Simulation summary

compound; space group; theory; net spin moment [μ_B/atom]
La(CN2)Cl; P21/m, No. 11; r2SCAN+rVV10; 0.00
vacancy-ordered double perovskite cesium tellurium chloride; -; PBE; 0.00
TlBa2TaO6; I4/m, No. 87; r2SCANh; 0.00
Li3AgB2; P3m1; r2SCAN; 0.00
CdAlSbTe; R3m, No. 160; r2SCAN+rVV10; 0.00
Sr3CoO5; P63mc; r2SCAN+U; 0.00
Sr2CaNbN3; P21/m, No. 11; r2SCAN; 0.00
Ag2PbGeS4; Pmn21, No. 31; r2SCAN; 0.00
NaAlMo2O8 (sodium aluminum molybdate); P-3m1, No. 164; r2SCAN; 0.00
Sc4PtSi; P21/m, No. 11; r2SCAN; 0.28
Ra4FeO5; Cmcm, No. 63; r2SCAN+U; 0.00
LiSrAs; P-62m; PBE; 0.00